Calculated properties

Q: What does DD-RSH-CAM give for B on P's site in Ga3AlP4 (P-43m) (an ordered alloy)?
A: The distance between B and its nearest neighbor Ga in the 0 charge state is 2.13 Å, the boron displacement from the lattice site in the 0 charge state is 0.08 Å, the distance between B and its nearest neighbor Ga in the -1 charge state is 2.09 Å, the boron displacement from the lattice site in the -1 charge state is 0.09 Å, the distance between B and its nearest neighbor Ga in the -2 charge state is 2.07 Å and the boron displacement from the lattice site in the -2 charge state is 0.02 Å.